cubic Ca2CdSeO6 (Fm-3m)
functional: HSE06
ΔEf: -1.66 eV per atom

monoclinic MoIrNi (P21/m)
functional: TM
ΔEf: -0.21 eV per atom

MgTiH6 (R-3)
functional: WC
ΔEf: 0.07 eV per atom

orthorhombic AlSb (Cmcm)
functional: HSE06
ΔEf: -0.02 eV per atom
measured: AlSb (zincblende, F-43m): formation enthalpy -50.4 kJ/mol (298.15 K)

CaPd2GeSi (P4/nmm)
functional: rVV10
ΔEf: -0.67 eV per atom

Cu3AlTe4 (I-42m)
functional: r2SCAN
ΔEf: -0.25 eV per atom

trigonal BiV2F9 (P321)
functional: r2SCAN
ΔEf: -3.02 eV per atom

monoclinic MnFe2SiGe (P2/m)
functional: PBEsol
ΔEf: -0.25 eV per atom

triclinic Sn2Pt2S6TeSe (P1)
functional: r²SCAN+D3(BJ)
ΔEf: -0.52 eV per atom

orthorhombic Sc2TaMn (Imm2)
functional: r²SCAN+rVV10
ΔEf: 0.12 eV per atom

CaWO4 (P2/c)
functional: HSE06
ΔEf: -2.65 eV per atom
measured: CaWO4 (scheelite, I41/a): formation enthalpy -1645.2 kJ/mol (298.15 K)

cubic IrIn4 (Im-3m)
functional: PET-OMat-S (machine-learned potential)
ΔEf: -0.03 eV per atom

trigonal SrNiPdSi (P-3m1)
functional: HSE06
remark: doubtful: it includes the strain energy of another functional's geometry
ΔEf: -0.62 eV per atom

orthorhombic RhCo3 (Imm2)
functional: PET-OMat-S (machine-learned potential)
ΔEf: 0.03 eV per atom

tetragonal Fe7Pt (P4/mmm)
functional: WC
ΔEf: -0.03 eV per atom

monoclinic Ba2SrCaSe3S (C2/m), C2/m order with 42% unlike pairs
functional: SevenNet-l3i5 (machine-learned potential)
ΔEf: -2.05 eV per atom

monoclinic ScAgSe2 (C2/m)
functional: rSCAN
remark: doubtful: it includes the strain energy of another functional's geometry
ΔEf: -1.26 eV per atom

tetragonal TaHf6 (I4/mmm)
functional: mBEEF
ΔEf: 0.13 eV per atom

Mg3Pd4In2 (P-3m1)
functional: vdW-DF-cx
remark: doubtful: it includes the strain energy of another functional's geometry
ΔEf: -0.59 eV per atom

trigonal Zr3TiPd12 (P-3m1)
functional: r2SCAN
ΔEf: -0.80 eV per atom

triclinic Ge6H16O4P2 (P-1)
functional: rVV10
ΔEf: -0.31 eV per atom

triclinic C12H12Cl12 (P-1)
functional: optPBE-vdW
remark: doubtful: it includes the strain energy of another functional's geometry
ΔEf: -0.22 eV per atom

monoclinic WHf2SSe5 (Cm)
functional: r²SCAN+D3(BJ)
ΔEf: -1.14 eV per atom

monoclinic CaSeF (C2/m)
functional: PBEsol
ΔEf: -2.44 eV per atom

CaPbSn2O6 (Pmm2)
functional: PBEsol
ΔEf: -1.85 eV per atom

orthorhombic TiFe3PtNi (Amm2)
functional: vdW-DF2
remark: doubtful: it includes the strain energy of another functional's geometry
ΔEf: -0.13 eV per atom

orthorhombic WTaTe4 (Cmm2)
functional: HSE06
remark: doubtful: it includes the strain energy of another functional's geometry
ΔEf: -0.27 eV per atom

Nb2MoCu (P4/mmm)
functional: RPA@r²SCAN
ΔEf: 0.02 eV per atom

infinite-layer SrCuO2 (P4/mmm)
functional: PBEsol
ΔEf: -1.76 eV per atom

hexagonal BaMgSi (P63/mmc)
functional: HSE06
remark: doubtful: it includes the strain energy of another functional's geometry
ΔEf: -0.35 eV per atom

monoclinic HfTiMo2N2 (Pm)
functional: WC
remark: doubtful: it includes the strain energy of another functional's geometry
ΔEf: -0.97 eV per atom

Mg2In3 (R-3m)
functional: SevenNet-0 (machine-learned potential)
ΔEf: -0.05 eV per atom